Simulation summary

Ba2Mg3Si4 (#12) / DFT-HSE06 / N(E) within ~0.4 eV of E_F 0.213 states/eV per atom
ScPtAg (P4/nmm) / DFT-r2SCAN / N(E) within ~0.4 eV of E_F 0.481 states/eV per atom
GeLi3 (#71) / DFT (LDA) / N(E) within ~0.4 eV of E_F 0.314 states/eV per atom
AlC3MoTa2 (#8) / BEEF-vdW / N(E) within ~0.4 eV of E_F 0.383 states/eV per atom
BiGa4Sb3 (#215) / DFT-r2SCAN / N(E) within ~0.4 eV of E_F 0.037 states/eV per atom / E_mix (ref. GaSb and GaBi, both F-43m) 5.355 meV/atom
Cu4Ni2Sc (#139) / mBEEF / N(E) within ~0.4 eV of E_F 0.623 states/eV per atom
C15 Cr2Nb, Si substituting for Cr, 1/16 substitution / DFT-HSE06 / N(E) within ~0.4 eV of E_F 0.595 states/eV per atom
Cu2LaZn4 (#139), Y substituting for La, 1/4 substitution / r²SCAN+SOC / N(E) within ~0.4 eV of E_F 0.294 states/eV per atom
IrSbZr (#111) / DFT-r2SCAN / N(E) within ~0.4 eV of E_F 0.246 states/eV per atom / modulus of rigidity (Hill average) 65.45 GPa / Young's modulus (Voigt–Reuss–Hill average) 171.3 GPa / C11 246.9 GPa / C12 101.6 GPa / C13 100.8 GPa
L12 NbRu3 (Pm-3m) / DFT (LDA) / N(E) within ~0.4 eV of E_F 1.117 states/eV per atom
Al9CaY2 (#166), W substituting for Ca, 1/4 substitution / DFT-PBEsol / N(E) within ~0.4 eV of E_F 0.491 states/eV per atom
Ba2GaTe4 (#11), Bi substituting for Te (site 2 of 3), 1/16 substitution / r²SCAN+SOC (remark: doubtful: the k-mesh, or the interpolation on it, may be too coarse) / N(E) within ~0.4 eV of E_F 0.150 states/eV per atom
Mn2CoNi (I-4m2), Zn substituting for Mn (site 1 of 2), 1 in 16 / DFT-PBEsol (remark: doubtful) / N(E) within ~0.4 eV of E_F 1.254 states/eV per atom / DOS spin polarization near E_F 7.17 % / total spin magnetic moment of the cell 20.01 μB / maximum spin magnetic moment on a single atom 2.139 μB
HfTaPd6 (P63/mmc), neutral C interstitial, 32-atom cell / r²SCAN+D3(BJ) / N(E) within ~0.4 eV of E_F 0.325 states/eV per atom
BaGe2NiSn (#107) / DFT-HSE06 / N(E) within ~0.4 eV of E_F 0.320 states/eV per atom
Hf5Si3 (#193), Au substituting for Hf (8-fold site), 1/20 substitution / DFT-HSE06 / N(E) within ~0.4 eV of E_F 0.392 states/eV per atom